Simulation summary

Compound & Space group & System & Theory & Remark & Result \\
\hline
monoclinic ordered In0.5Al0.5P0.25Sb0.75 & #8 & - & HSE06 & - & calculated smallest direct gap 0.880 eV; hole mass (harmonic mean over directions) 0.168 m_e \\
UPdSb2 & No. 129 & neutral antisite U on the Pd sublattice, supercell of 32 atoms & PBEsol+SOC & - & density of states within about 0.4 eV of the Fermi level 1.538 states/eV per atom; net spin moment of the cell 4.182 μB; largest spin moment on one atom 2.287 μB; largest orbital moment on one atom, in size 2.492 μB \\
tetragonal TiTa2 & #139 & (110) face, slab thickness = 13.9 Å & r2SCAN+SOC & - & surface energy 2.32 J/m2 \\
TaIr2Ga & - & slab model of the (100) surface, ~8 Å thick ({110} of the parent tetragonal lattice), outermost Ga replaced by In & r²SCAN & - & work function 4.75 eV \\
tetragonal Cu2Al5 & #139 & - & WC & - & density of states within about 0.2 eV of the Fermi level 0.372 states/eV per atom \\
tetragonal TiNb4Ge3 & #140 & - & r²SCAN & - & energy of formation -0.59 eV/atom \\
trigonal CsRbHgF6 & #156 & H_i[0] defect, vs. pure elements, 27 atoms/cell & PET-MAD-S 1.6 (machine-learned potential) & - & defect formation energy -3.09 eV \\
cubic Hf4NiPd7Sn4 & #215 & - & PET-OMat-S (machine-learned potential) & - & volume 17.7 Å³/atom \\
Zr8C5N3 & R-3m & Cl substituting for N, 1 in 6 & HSE06 & - & density of states within about 0.4 eV of the Fermi level 0.221 states/eV per atom \\
tetragonal TaNb2Al & #123 & (110) face, slab thickness = 11.9 Å & r2SCAN+SOC & - & surface energy 2.30 J/m2 \\
tetragonal Sc4AsTe3 & #139 & - & PET-MAD-S 1.6 (machine-learned potential) & - & lowest optical phonon at the zone centre (negative if imaginary) 50.26 cm⁻¹ \\
La3Pt3P2 & Cmcm & (010) surface, 11.0 Å film & r2SCAN+SOC & doubtful: it includes the strain energy of another functional's geometry & surface energy 0.99 J/m2 \\
rhombohedral CoPt4 & #166 & (10-11) face, slab thickness = 7.1 Å & r²SCAN & - & density of states within about 0.2 eV of the Fermi level 1.229 states/eV per atom; spin polarisation near the Fermi level -27.49 %; largest spin moment on one atom 2.288 μB \\
monoclinic Bi4Sb2Se4Te5 & #8 & - & SevenNet-0+D3(BJ) (machine-learned potential) & - & volume 30.6 Å³/atom \\
orthorhombic MgScPt & #62 & v_Pt[0] defect, 24 atoms/cell & LAK & - & density of states within about 0.4 eV of the Fermi level 0.627 states/eV per atom \\
tetragonal YCu2Sb2S2O4 & #139 & - & OFR2 & - & density of states within about 0.4 eV of the Fermi level 0.305 states/eV per atom \\
monoclinic Hg3Zn3S4Se2 & #8 & Ga_Hg defect (site 2 of 3), 1 out of 9 & r²SCAN & - & calculated widest gap near the Fermi level 0.662 eV; calculated gap between filled and empty levels 0.000 eV \\
tetragonal NbNi2Al & #123 & (110) face, slab thickness = 5.9 Å & HISS & doubtful & density of states within about 0.2 eV of the Fermi level 0.462 states/eV per atom \\
monoclinic Au2Cu3InSn6 & #8 & v_Sn[0] defect (next to 4 Au and 2 Cu), 36 atoms/cell & BEEF-vdW & - & density of states within about 0.4 eV of the Fermi level 0.372 states/eV per atom \\
Ti2CF2 & P-3m1 & sheet, 2 layers & r2SCAN+D3(BJ) & - & work function 4.62 eV \\
tetragonal Cs2PbCl2Br2 & #139 & (100) face, slab thickness = 5.6 Å & GGA-PBEsol & - & surface energy 0.10 J/m2 \\
Ca3Ag3As2Sb & P31m & neutral Ca vacancy, 27-atom cell, from the pure elements & PET-OMAD-S (machine-learned potential) & - & defect formation energy 3.17 eV \\
monoclinic PdPtSi2S6 & #8 & - & LDA & - & volume 19.2 Å³/atom \\
orthorhombic SnHgMg2S3Te & #44 & - & r²SCAN & - & density of states within about 0.4 eV of the Fermi level 0.136 states/eV per atom \\
monoclinic Mn2FeGaC & #10 & B_C defect, 1 out of 6 & HSE06 & - & density of states within about 0.4 eV of the Fermi level 0.252 states/eV per atom; spin polarisation near the Fermi level -18.28 %; net spin moment of the cell 54.83 μB; largest spin moment on one atom 3.438 μB \\
tetragonal SrPdCuAsSb & #129 & (100) face, slab thickness = 4.5 Å & GGA-PBEsol & doubtful & density of states within about 0.2 eV of the Fermi level 0.436 states/eV per atom \\
WRhPt & I4mm & (110) surface, 9.7 Å film & GGA-PBEsol & - & work function 4.97 eV \\
La2ScGe2 & - & slab model of the (100) surface, ~8 Å thick, indexed on the ordered crystal's axes & GGA-PBEsol & - & density of states within about 0.2 eV of the Fermi level 1.286 states/eV per atom \\
tetragonal SrTiPt2Al & #119 & Hg_Al defect, 1 out of 5 & HISS & - & density of states within about 0.4 eV of the Fermi level 0.624 states/eV per atom \\
tialite (Al2TiO5) & - & Ta_Ti defect, 1 out of 6 & WC & - & calculated widest gap near the Fermi level 3.233 eV; calculated gap between filled and empty levels 0.000 eV \\
inverse trirutile WV2O6 & - & (100) face, slab thickness = 9.3 Å & r²SCAN & doubtful: the run may have ended in a false, metastable or unconverged electronic or spin state & work function 5.49 eV \\
SnZnGe2O6 & R3 & neutral Sn vacancy, 40-atom cell, from the pure elements & r2SCAN+D3(BJ)-ATM & doubtful: it includes the strain energy of another functional's geometry & defect formation energy -3.06 eV \\